First-principles data

Rb2Mn5S6 (F222)
functional: PBE
magnetic moment per atom: 0.38 μB per atom

CsCoI4 (P-1)
functional: r²SCAN+U+rVV10
magnetic moment per atom: 0.00 μB per atom

BaPbCu2F8 (I422)
functional: r2SCAN
magnetic moment per atom: 0.00 μB per atom

strontium selenite (SrSeO3) (Pnma)
functional: PBE
magnetic moment per atom: 0.00 μB per atom

Cs2LiLaBi2 (P42/nmc)
functional: r2SCAN
magnetic moment per atom: 0.00 μB per atom

HgNiF5 (Immm)
functional: r²SCAN+U
magnetic moment per atom: 0.14 μB per atom

RbCuBr3 (I4/mcm)
functional: r²SCAN+rVV10
magnetic moment per atom: 0.00 μB per atom

TiNbBe2 (Fm-3m)
functional: PBE
magnetic moment per atom: 0.00 μB per atom

Rb2VO2(AsO4) (P-1)
functional: r2SCAN
magnetic moment per atom: 0.00 μB per atom

Ca5Rh6Ge6 (Im-3m)
functional: r2SCAN
magnetic moment per atom: 0.00 μB per atom

thallium hexafluorogermanate (Tl2GeF6) (Fm-3m)
functional: r2SCAN
magnetic moment per atom: 0.00 μB per atom

SrThBr6 (Pmma)
functional: r²SCAN+rVV10
magnetic moment per atom: 0.00 μB per atom

D024 TiPt3 (P63/mmc)
functional: PBE
magnetic moment per atom: 0.00 μB per atom

Cs4EuSi2Te6 (P1)
functional: PBE
magnetic moment per atom: 0.54 μB per atom

Na2AuBO4 (P42/m)
functional: r2SCAN
magnetic moment per atom: 0.00 μB per atom

PbHgF6 (Amm2)
functional: r2SCAN
magnetic moment per atom: 0.00 μB per atom